First-principles data

- WMoSe4 (P-1), Sb atom occupying a Mo lattice site, 1 of 4 replaced: PBE (remark: doubtful: it includes the strain energy of another functional's geometry) substitution energy 4.60 eV